First-principles data

Sr3ZrFeRuO9 (space group P3m1) by DFT-r2SCAN (remark: doubtful) => average nearest-neighbor distance 2.091 Å, lattice constant a 5.569 Å, lattice constant c 6.848 Å, Zr-site bond length averaged over the 6 nearest neighbours 2.057 Å
Ag2CuAu9 (space group C2/m), -0.75% biaxial strain in the (100) plane by DFT-PBEsol => D(E) averaged from about 0.4 eV below to about 0.4 eV above E_F 0.276 states/eV per atom, elastic strain energy 1.271 meV atom⁻¹, half-trace of the in-plane stress tensor (compression negative) -1.568 GPa
CuVO3 (space group Im-3), +1.6% biaxial strain in the (111) plane by DFT-r2SCAN => refractive index at 589 nm 1.515, refractive index at 193 nm 1.671, extinction coefficient at 193 nm 1.117
C14H16Cu2N8S4 (space group P-1) by HSE06+D3(BJ) => net magnetic moment μ 0.0 Bohr magnetons per atom
In3BiTe4 (space group I4/mmm) by DFT-HSE06 (remark: doubtful: it includes the strain energy of another functional's geometry) => formation energy from the elements -0.3 eV atom⁻¹
ZnCl2 (zinc(II) chloride), 2D form, +1.5% biaxial strain in its plane by DFT (LDA) (remark: without LO-TO splitting) => maximum zone-center phonon frequency (no LO-TO splitting) 281 cm^-1
V (vanadium metal) (space group Im-3m), -1% biaxial strain in the (111) plane by AM05 => D(E) averaged from about 0.2 eV below to about 0.2 eV above E_F 1.741 states/eV per atom, avg. Fermi velocity v_F 4.039 10⁵ m/s, elastic strain energy 0.418 meV atom⁻¹, half-trace of the in-plane stress tensor (compression negative) -1.190 GPa
Cu2HgSiTe3S (space group Pc) by DFT-PBEsol => mean atomic volume 25 Å3/atom
TiWPt2Si4 (space group P2/m) by DFT-PBEsol => formation energy from the elements -0.5 eV atom⁻¹
Sn3ZrS3Se5 (space group P3m1) by rev-vdW-DF2 => formation energy from the elements -0.7 eV atom⁻¹
AgInSe2 (space group R-3m) by DFT-PBEsol => Debye characteristic temperature from elastic data 194.4 K [expt.: AgInSe2 (chalcopyrite, I-42d): Debye temperature = 138 K (single crystal)]
RbTlSc2S4 (space group P-6m2) by DFT-HSE06 => mean atomic volume 24 Å3/atom
C7H8S (space group P21), at 4 GPa by HSE06+D3 => calculated energy band gap 4.5 eV
HgO (mercury monoxide) (space group R3m) by DFT-r2SCAN => reflectance at 589 nm 21.33 %, refractive index at 589 nm 2.306, extinction coefficient at 589 nm 0.892, refractive index at 193 nm 1.863, extinction coefficient at 193 nm 0.588 [expt.: HgO (yellow, Pnma): refractive index = 2.37]
IrSeBr (space group Pmmn), at 1 GPa by BEEF-vdW => mean atomic volume 25 Å3/atom
Zn3InGaSe6 (space group R3) by DFT-PBEsol => electron band mass 0.11 m₀
Fe7Ni (space group Pmmm), -2.25% biaxial strain in the (001) plane, other dimensions held by MACE-MPA-0 (machine-learned potential) => elastic strain energy 17.70 meV atom⁻¹, half-trace of the in-plane stress tensor (compression negative) -10.96 GPa
Cd6InSb (space group I4/mmm) by DFT-HSE06 => single-crystal elastic constant C11 49.60 GPa, single-crystal elastic constant C12 47.20 GPa, single-crystal elastic constant C13 34.86 GPa, single-crystal elastic constant C33 71.93 GPa, single-crystal elastic constant C44 -3.22 GPa
NiZn2Al (space group P63/mmc) by PET-OMat-S (machine-learned potential) => formation energy from the elements -0.3 eV atom⁻¹
ordered In0.8Al0.2Sb (space group Cm) by DFT-PBEsol => formation energy from the elements -0.1 eV atom⁻¹
PbSiGe2 (space group Amm2), -1.6% uniaxial strain along [100] by DFT-r2SCAN => mean atomic volume 26 Å3/atom
BaEu2Cu6Al3 (space group C2/m) by DFT-PBEsol => D(E) averaged from about 0.4 eV below to about 0.4 eV above E_F 1.462 states/eV per atom, near-E_F spin polarization 65.76 %, largest on-site spin moment 6.753 Bohr magnetons
RuGaF6 (space group R-3) by r²SCAN+D3(BJ) => net magnetic moment μ 0.1 Bohr magnetons per atom
MnCoPd2Ni2 (space group P2/m), +1.5% uniaxial strain along [010] by DFT-HSE06 (remark: doubtful) => mean atomic volume 14 Å3/atom
VMoN2 (space group Pmm2) by DFT-PBEsol => D(E) averaged from about 0.2 eV below to about 0.2 eV above E_F 0.465 states/eV per atom, avg. Fermi velocity v_F 3.985 10⁵ m/s
GaB3N2Sb2 (space group Pm) by r²SCAN+rVV10 => calculated energy band gap 0.0 eV
AlO (space group Imm2) by DFT-HSE06 => lattice constant a 2.953 Å, unit-cell edge length b 8.275 Å, lattice constant c 4.768 Å, mass density 2.450 g/cm³, average nearest-neighbor distance 1.807 Å, d_min(Al–first shell) 1.807 Å
ordered InTe0.5Se0.25S0.25 (space group R3m), +2.25% biaxial strain in the (0001) plane by HSE06+D3 => calculated energy band gap 0.6 eV
Sr4As2ClBr (space group P-1) by DFT-HSE06 => longest Br–X distance (X = first-shell neighbor) 3.375 Å
Ti7Si4 (space group R-3m) by DFT-PBEsol => D(E) averaged from about 0.4 eV below to about 0.4 eV above E_F 0.964 states/eV per atom
InSb4Al2N7 (space group R3m) by PET-OMAD-S (machine-learned potential) (remark: without LO-TO splitting) => maximum zone-center phonon frequency (no LO-TO splitting) 689 cm^-1
PbZn3Se2Te2 (space group Pmm2) by WC (remark: doubtful) => directional harmonic mean hole mass ⟨1/m_h*⟩⁻¹ 0.277 m₀